compound; symmetry; case; theory; remark; result
O-vacancy defect near the interface of an amorphous Al₂O₃ film on amorphous InGaZn₄O₇; -; 0.1 Å into the amorphous Al2O3 from interface 1, total charge +2, reaction: H in the O vacancy + H on a nearby anion → the vacancy + H2; HSE06; "one path at one site in one model; an end point may not be fully relaxed; the path dips below its start; not checked against measurements"; reaction energy, ΔE 0.26 eV
Al(C2H5)Cl adsorbed on Al-terminated γ-TiAl(110); -; -; r²SCAN+rVV10//rev-vdW-DF2; "the same calculation in rev-vdW-DF2 missed its lab check; the slab's lower magnetic state isn't used"; formation energy (reference phases: Al(s), CH₄(g), HCl(g), H₂(g)) -1.03 eV
gaseous Mo(acac); -; name: (acetylacetonato)molybdenum; binary-encounter-Bethe (BEB) theory on Hartree-Fock orbitals with an ωB97M-V threshold; "not checked against measurements; Hartree-Fock's electronic state may differ from DFT's; a ground state's spin is unsure"; "Maxwellian EII rate coefficient at kT_e = 2 eV 2.2e-15 m³/s; Maxwellian EII rate coefficient at kT_e = 3 eV 9e-15 m³/s; Maxwellian EII rate coefficient at kT_e = 5 eV 3.6e-14 m³/s; Maxwellian EII rate coefficient at kT_e = 10 eV 1.5e-13 m³/s"
(Zn, Nb)-codoped w-GaN with Zn on 16.7% and Nb on 8.33% of cation sites; -; zero pressure, one Ga₃₆Zn₈Nb₄N₄₈ SQS; r²SCAN+rVV10; -; "cell volume divided by the number of cation sites 23.27 Å^3; lattice parameter ratio c/a 1.618; u_avg (wurtzite internal parameter) 0.3773"
metallic silver; Fm3̄m, No. 225; freestanding (111) thin film (t = 4.03 nm), 17 ML, T = 300 K, I ∥ [101̄], atomic-sphere projection; r2SCAN; -; "layer-resolved ballistic conductance fraction (layer 7 from the top) 5.9 %; layer-resolved ballistic conductance fraction (layer 8 from the top) 5.9 %; layer-resolved ballistic conductance fraction (layer 9 from the top) 5.9 %"
CaPtSi; P2₁/c, No. 14; structure optimized with r2SCAN, axes chosen so that c > a > b; HSE06 + Boltzmann transport with a constant relaxation time; "the same calculation in r2SCAN missed its lab check on Hall coefficients for a constant mean free path; a component's sign depends on the scattering that is assumed"; direction-averaged initial slope dρ_H/dB of the ordinary Hall resistivity at 295 K (negative if electron-like) 7.87 ×10⁻¹⁰ m³/C
gas-phase ion-pair formation e⁻ + Hdmap → CH2NMe2⁺ + CH3CHOH⁻ + e⁻; -; parent molecule: 1-dimethylamino-2-propanol; B2GP-PLYP-D3(BJ)//ωB97X-D3(BJ); not checked against measurements; thermochemical threshold Eth(0 K) 9.11 eV
the gas-phase dissociative ionization e⁻ + AlCl2(NHMe) → AlCl2⁺ + NHMe + 2 e⁻; -; -; r²SCAN-D4//ωB97X-D3(BJ); not checked against measurements; thermochemical threshold Eth(0 K) 11.93 eV
bare Ru(0001); -; "C atom (in C4CrO4; bonded to O and Cr, and to 2 Ru of the surface) of reacted Cr(CO)6 (split into C4CrO4 (on Ru) and 2 × CO (on Ru)), coverage 0.99 per nm²"; r²SCAN+rVV10; other products may be lower; "r(C-O) 1.22 Å; r(C-Cr) 1.91 Å; min. C-Ru bond length (to surface) 2.28 Å; largest C(adsorbate)–Ru(surface) bond distance 2.33 Å; perpendicular height above the outermost heavy atom of the adsorbate-free substrate 1.9 Å"
2H-tungsten(IV) selenide; -; Al_W center; DD-RSH-CAM; this method missed its lab check; "ε(-1/0) − Ev 0.54 eV; Ec − ε(-1/0) 0.97 eV; ε(-2/-1) − Ev 1.04 eV; Ec − ε(-2/-1) 0.46 eV"
indium gallium oxide (amorphous, 3 In per 1 Ga); -; "O atom (bonded to 2 In and 1 Ga; 3.96 Å from the defect) at an O vacancy (charge +2; the missing O was bonded to 3 In; nearest metals In at 2.3 Å, In at 2.4 Å, In at 2.5 Å, In at 2.8 Å and Ga at 3.7 Å)"; r2SCAN; "such values missed their lab check; a learned potential made the glass"; "¹⁷O quadrupole coupling C_Q (eQV_zz/h) 4.06 MHz; electric-field-gradient (EFG) asymmetry η 0.23"
gas-phase dissociative ionization e⁻ + RuCp(SiH3)(CO)2 → RuCp(SiH3)(CO) + CO⁺ + 2 e⁻; -; -; B2GP-PLYP-D3(BJ)//ωB97X-D3(BJ); not checked against measurements; thermochemical threshold Eth(0 K) 16.05 eV